Simulation summary

* hydroxylated monoclinic HfO2(001), with 7.6 bridging OH per nm², band of the bend of OH bonded to two Hf (the 3rd highest in wavenumber of 3 such; 2 modes per cell) at the reacting site after the step O-H* + SiMe3(NMe2) → O-SiMe3* + HNMe2, 1.1 nm² cell: r2SCAN+rVV10 (remark: such values missed their lab check in r2SCAN+rVV10; the product may have lower forms) mean harmonic wavenumber weighted by IR intensity 705 cm-1, vibrational wavenumber in the harmonic approximation with hydrogen exchanged for deuterium 534 cm-1